DFT results

We ran MS1 on Bi2ScAlO6 (space group R3) (remark: doubtful) and found that its direction-averaged hole mass mh (harmonic mean) is 2.029 m₀.

We ran r²SCAN on CaPbGa2O5 (space group Cm) and found that its direction-averaged hole mass mh (harmonic mean) is 1.357 m₀, its G_Hill is 51.94 GPa, its isotropic Young's modulus in the Voigt–Reuss–Hill (VRH) scheme is 137.9 GPa, its highest Gamma-point phonon wavenumber of the calculated cell is 773.4 1/cm, its Poisson's ratio νH in the Hill approximation is 0.327 and its polycrystalline P-wave velocity is 5.501 km/s.